Calculated properties

crystal	case	functional	remark	quadrupole coupling C_Q of ²H [MHz]	field-gradient asymmetry η
amorphous InGaZnO_x (In/Ga/Zn molar ratio 1/3/6)	H atom (neighbours Ga at 1.63 Å (which has 4 O), In at 1.94 Å (5 O), Zn at 2.20 Å (3 O); nearest O at 2.39 and 2.39 Å) at an O vacancy holding one H (charge -1; as H on metal; the missing O was bonded to 1 In, 1 Ga and 2 Zn; nearest metals Zn at 1.6 Å, Zn at 1.8 Å, Ga at 2.2 Å, In at 2.3 Å and Zn at 2.6 Å)	LAK on r²SCAN geometries	such values missed their lab check, which had only other elements; a learned potential made the glass; it may ionize in a larger cell; metals trap two of the electrons, and in HSE06 such forms are almost never as stable as charge +1	0.059	0.67
a-InZnO (In:Zn = 1:5)	H atom (of a hydroxyl; nearest O at 0.967 and 2.48 Å; its O has Zn at 1.99 Å (which has 5 O), Zn at 2.03 Å (4 O), Zn at 2.15 Å (5 O)) at interstitial H (charge +1; as a hydroxyl; nearest metals Zn at 2.2 Å, Zn at 2.3 Å, Zn at 2.5 Å, Zn at 2.8 Å and Zn at 2.9 Å)	LAK on r²SCAN geometries	such values missed their lab check, which had only other elements; a learned potential made the glass	0.307	0.02
a-InZnO (In:Zn = 1:3)	H atom (neighbours Zn at 1.66 Å (which has 3 O), In at 2.01 Å (3 O); nearest O at 2.53 and 2.56 Å) at an O vacancy holding one H (charge -1; as H on metal; the missing O was bonded to 1 In and 3 Zn; nearest metals In at 1.5 Å, Zn at 1.8 Å, Zn at 1.9 Å, Zn at 2.2 Å and In at 3.3 Å)	LAK on r²SCAN geometries	such values missed their lab check, which had only other elements; a learned potential made the glass; it may ionize in a larger cell; metals trap two of the electrons, and in HSE06 such forms are almost never as stable as charge +1	0.055	0.25
a-GaZnO (Ga:Zn = 5:1)	H atom (neighbours Ga at 1.62 Å (which has 4 O); nearest O at 2.43 and 2.50 Å) at interstitial H (charge -1; as H on metal; nearest metals Ga at 1.6 Å, Ga at 2.3 Å, Ga at 2.8 Å, Ga at 2.9 Å and Zn at 3.0 Å)	LAK on r²SCAN geometries	such values missed their lab check, which had only other elements; a learned potential made the glass; usually not the lowest form at this charge	0.068	0.07
amorphous In-Ga-Zn oxide (In:Ga:Zn = 3:1:1)	H atom (of a hydroxyl; nearest O at 0.975 and 2.01 Å; its O has In at 2.10 Å (which has 5 O), Zn at 2.24 Å (4 O), In at 2.28 Å (6 O)) at interstitial H (charge -1; as a hydroxyl; nearest metals Ga at 2.5 Å, In at 2.6 Å, In at 2.7 Å, Zn at 2.8 Å and In at 2.8 Å)	LAK on r²SCAN geometries	such values missed their lab check, which had only other elements; a learned potential made the glass; it may ionize in a larger cell; metals trap two of the electrons, and in HSE06 such forms are almost never as stable as charge +1	0.261	0.02
amorphous InGaZnO$_4$ generated with a cooling rate of 270 K/ps	H atom (of a hydroxyl; nearest O at 0.974 and 2.35 Å; its O has Ga at 1.85 Å (which has 4 O), Zn at 2.00 Å (4 O)) at interstitial H (charge +1; as a hydroxyl; nearest metals Ga at 2.4 Å, Zn at 2.5 Å, Ga at 3.2 Å, Ga at 3.3 Å and In at 3.4 Å)	r²SCAN	such values missed their lab check, which had only other elements; a learned potential made the glass	0.273	0.05
amorphous InGaZnO_x (In/Ga/Zn molar ratio 1/3/2)	H atom (of a hydroxyl; nearest O at 0.997 and 1.61 Å; its O has Ga at 2.02 Å (which has 3 O), Zn at 2.03 Å (5 O), Ga at 2.12 Å (5 O)) at interstitial H (charge -1; as a hydroxyl; nearest metals Ga at 2.5 Å, Zn at 2.5 Å, Zn at 2.6 Å, Ga at 2.7 Å and In at 2.9 Å)	LAK on r²SCAN geometries	such values missed their lab check, which had only other elements; a learned potential made the glass; metals trap two of the electrons, and in HSE06 such forms are almost never as stable as charge +1; includes a lasting rearrangement of the glass	0.193	0.02
amorphous In-Ga-Zn oxide (In:Ga:Zn = 1:2:1)	H atom (neighbours Zn at 1.61 Å (which has 4 O), Ga at 1.76 Å (3 O); nearest O at 2.53 and 2.68 Å) at an O vacancy holding one H (charge -1; as H on metal; the missing O was bonded to 2 Ga and 1 Zn; nearest metals Ga at 1.4 Å, Ga at 2.1 Å, Zn at 2.6 Å, Ga at 2.9 Å and Ga at 3.1 Å)	LAK on r²SCAN geometries	such values missed their lab check, which had only other elements; a learned potential made the glass; it may ionize in a larger cell; metals trap two of the electrons, and in HSE06 such forms are almost never as stable as charge +1	0.079	0.14
amorphous InGaZnO_x (In/Ga/Zn molar ratio 4/1/1)	H atom (of a hydroxyl; nearest O at 0.979 and 2.02 Å; its O has Ga at 2.21 Å (which has 5 O), In at 2.22 Å (5 O), In at 2.32 Å (5 O)) at an O vacancy holding two H (charge +2; as one H on metal and a hydroxyl; the missing O was bonded to 3 In; nearest metals In at 2.1 Å, In at 2.1 Å, In at 2.2 Å, In at 3.0 Å and In at 3.5 Å)	LAK on r²SCAN geometries	such values missed their lab check, which had only other elements; a learned potential made the glass; the structure isn't a minimum in HSE06	0.257	0.07
amorphous InGaZnO_x (In/Ga/Zn molar ratio 5/1/6)	H atom (of a hydroxyl; nearest O at 0.969 and 2.35 Å; its O has In at 2.19 Å (which has 5 O), In at 2.19 Å (6 O), In at 2.25 Å (5 O)) at interstitial H (charge +1; as a hydroxyl; nearest metals In at 2.5 Å, In at 2.6 Å, In at 2.7 Å, Ga at 2.7 Å and Zn at 3.0 Å)	HSE06 on r²SCAN geometries	such values missed their lab check, which had only other elements; a learned potential made the glass	0.294	0.03
a-InGaO (In:Ga = 2:1)	H atom (of a hydroxyl; nearest O at 0.977 and 1.99 Å; its O has In at 2.13 Å (which has 5 O), In at 2.14 Å (6 O)) at interstitial H (charge +1; as a hydroxyl; nearest metals In at 2.6 Å, In at 2.8 Å, In at 2.8 Å, Ga at 3.3 Å and In at 3.6 Å)	LAK on r²SCAN geometries	such values missed their lab check, which had only other elements; a learned potential made the glass	0.259	0.07
a-InGaO (In:Ga = 1:5)	H atom (of a hydroxyl; nearest O at 1.019 and 1.54 Å; its O has Ga at 1.85 Å (which has 4 O), In at 2.12 Å (6 O)) at interstitial H (charge +1; as a hydroxyl; nearest metals Ga at 2.4 Å, Ga at 2.5 Å, In at 2.5 Å, Ga at 2.7 Å and Ga at 3.3 Å)	r²SCAN	such values missed their lab check, which had only other elements; a learned potential made the glass	0.148	0.21
amorphous InGaZnO_x (In/Ga/Zn molar ratio 2/3/1)	H atom (of a hydroxyl; nearest O at 0.967 and 2.56 Å; its O has Zn at 2.01 Å (which has 5 O), Ga at 2.16 Å (5 O), In at 2.31 Å (5 O)) at interstitial H (charge -1; as a hydroxyl; nearest metals Zn at 2.4 Å, In at 2.5 Å, In at 2.5 Å, Ga at 2.7 Å and Ga at 2.7 Å)	LAK on r²SCAN geometries	such values missed their lab check, which had only other elements; a learned potential made the glass; metals trap two of the electrons, and in HSE06 such forms are almost never as stable as charge +1	0.290	0.02
amorphous In-Ga oxide (In:Ga = 1:1)	H atom (neighbours In at 1.80 Å (which has 4 O), In at 2.02 Å (5 O); nearest O at 2.62 and 2.74 Å) at interstitial H (charge -1; as H on metal; nearest metals In at 1.8 Å, In at 2.0 Å, Ga at 3.1 Å, Ga at 3.5 Å and Ga at 3.7 Å)	LAK on r²SCAN geometries	such values missed their lab check, which had only other elements; a learned potential made the glass; usually not the lowest form at this charge	0.079	0.03
a-GaZnO (Ga:Zn = 2:1)	H atom (neighbours Ga at 1.67 Å (which has 3 O), Ga at 1.73 Å (3 O); nearest O at 2.53 and 2.65 Å; H at 2.05 Å) at an O vacancy holding two H (charge 0; as two H on metals; the missing O was bonded to 3 Ga; nearest metals Ga at 1.8 Å, Ga at 2.1 Å, Ga at 2.2 Å, Zn at 3.4 Å and Ga at 3.5 Å)	r²SCAN	such values missed their lab check, which had only other elements; a learned potential made the glass	0.094	0.04
amorphous InGaZnO_x (In/Ga/Zn molar ratio 1/4/1)	H atom (of a hydroxyl; nearest O at 0.983 and 1.90 Å; its O has Zn at 1.99 Å (which has 4 O), Ga at 2.04 Å (5 O), Zn at 2.17 Å (4 O)) at an O vacancy holding two H (charge +2; as one H on metal and a hydroxyl; the missing O was bonded to 1 In, 1 Ga and 1 Zn; nearest metals Ga at 2.1 Å, Zn at 2.2 Å, In at 2.7 Å, Ga at 2.8 Å and Zn at 3.1 Å)	HSE06 on r²SCAN geometries	such values missed their lab check, which had only other elements; a learned potential made the glass	0.244	0.03